Calculated properties

formula  symmetry  theory  result
KB2PO6  Cc  HSE06  calculated smallest direct band-gap energy E_g,dir 8.38 eV
UVC2  Pnma  r2SCAN+rVV10  magnetic moment 0.00 μB/atom
PdZrS2  P3m1  r²SCAN  cell volume per atom 19.5 Å3/atom
BaRb2Br4  I-42d  GGA-PBE  formation energy from the elements -1.96 eV atom⁻¹